{"compound": "CaF₂ surface with (111) orientation", "system": "reaction Ca(PMe3)* + 2 F* → Ca vacancy + CaF2(PMe3)(g) at a top Ca atom (originally bonded to 7 F), 1.52 nm² supercell", "method": "HSE06-D3(BJ)//r2SCAN+rVV10", "remark": "not checked against measurements", "energy required for desorption of the etch product [eV]": 6.33}
{"compound": "β-Si₃N₄(0001) slab terminated by 6.0 NH₂ and 6.0 NH per square nanometer of surface", "system": "C atom (in C8H20N3W; bonded to N and 3 C; one of 2 alike) of the adsorbed product of the step N-W(NtBu)2(NMe2)* + NH3 → N-W(NtBu)2(NH2)* + HNMe2 (earlier: W(NtBu)2(NMe2)2 binds at N-H and loses NMe2 as HNMe2), surface coverage 0.67 nm⁻²", "method": "PBEsol ΔSCF on r2SCAN+rVV10 geometries", "remark": "not checked against measurements; the product may have lower forms", "core-level C 1s binding-energy shift (relative to C bonded to N and 3 C in gaseous W(NtBu)2(NMe2)2) [eV]": -0.87}